Task: estimate the r²SCAN result for Mg<sub>3</sub>CuGa<sub>12</sub> (space group No. 123).
Answer: volume 17.2 Å3/atom

Task: estimate the r2SCAN+rVV10 result for Ca<sub>2</sub>Zn<sub>2</sub>I (space group No. 194).
Answer: ratio of absorption cross-section to particle volume for a small sphere suspended in water at wavelengths of 400 to 700 nm 40 μm²/μm³ and ratio of absorption cross-section to particle volume for a small sphere suspended in water at wavelengths of 700 to 1350 nm 6.9 μm²/μm³

Q: What does r2SCAN+U give for CaV2(PO4)2 (space group C2/c)?
A: The average volume of calcium atoms by Bader partitioning is 12.2 Å3, the average volume of vanadium atoms by Bader partitioning is 11.1 Å3, the average volume of phosphorus atoms by Bader partitioning is 2.8 Å3 and the average volume of oxygen atoms by Bader partitioning is 14.9 Å3.

Q: What does r²SCAN give for LiPdAlF6 (space group P-31c)?
A: The electron occupation of the 4d subshell per palladium atom is 8.3, the mean energy of the filled palladium 4d states measured from the valence band edge is -1.10 eV, the electron occupation of the 3p subshell per aluminum atom is 0.5, the mean energy of the filled aluminum 3p states measured from the valence band edge is -4.74 eV, the electron occupation of the 2p subshell per fluorine atom is 5.7 and the mean energy of the filled fluorine 2p states measured from the valence band edge is -3.43 eV.

Q: What does r2SCAN+U give for TiV<sub>3</sub>O<sub>9</sub> (space group No. 9)?
A: The magnetic ordering (Curie) temperature is 10 K, the mean-field ordering temperature is 14 K, the asymptotic Curie temperature is 14 K, the spin-wave bandwidth is 12 meV, the spin-wave stiffness coefficient is 43 meV Å² and the exchange stiffness is 0.08 pJ/m.

Task: estimate the r²SCAN result for SrPtZn<sub>2</sub> (space group No. 62).
Answer: shortest Pt–Zn bond length 2.60 Å and shortest Sr–Pt bond length 2.97 Å

Task: estimate the r²SCAN result for CaZn3 (space group Pnma).
Answer: ε<sub>2</sub>^inter(3 eV) 11 and ε<sub>2</sub>^inter(5 eV) 4.0

Task: estimate the r²SCAN result for TiVGaC (space group No. 187).
Answer: electron occupation of the 4p subshell per gallium atom 2.3, centroid of the occupied Ga 4p PDOS (E<sub>F</sub> = 0) -3.12 eV, electron occupation of the 2p subshell per carbon atom 3.3 and centroid of the occupied C 2p PDOS (E<sub>F</sub> = 0) -4.16 eV